First-principles data

According to r2SCAN+D4+SOC, Ag₃Au₈In₂ (Cmmm) (remark: doubtful) has an electronic DOS in a window of about ±0.4 eV centered on the Fermi energy of 0.303 states/eV per atom.
According to r2SCAN+rVV10, the Al₄CuPdSc₂ (110) surface (Amm2) (8.8 Å film) has an electronic DOS in a window of about ±0.2 eV centered on the Fermi energy of 0.545 states/eV per atom.
At the HISS+SOC level, the (100) surface of ZrIrSi (Pnma) (13.0 Å film) shows a workfunction of 4.96 eV.
At the DFT (PBEsol) level, Al₃CuGa₂Y₃ (P-62m) shows a ΔE_f of -0.64 eV per atom.
At the r2SCAN+rVV10 level, CuPd₃ (Pm-3m) shows an atomic volume of 13.9 A^3/atom.
At the MACE-MPA-0 (machine-learned potential) level, CoNi₂Zn (I4/mmm) (remark: without LO-TO splitting) shows a maximum zone-center phonon frequency (no LO-TO splitting) of 253 cm^-1.
At the SevenNet-0 (machine-learned potential) level, the Co₂NiTa (100) surface (I-4m2) (3.6 Å film) shows a specific surface energy of 2.29 J/m².
According to WC, Fe substituting for Zn (site 2 of 2) in MgCd2Zn2O5 (Cm) (1 in 6) (remark: doubtful: the moment doesn't fit the electron count, so bands are partly filled on this k-mesh) has a calculated widest gap in the density of states around E_F of 0.266 eV and a calculated HOMO-LUMO gap of 0.000 eV.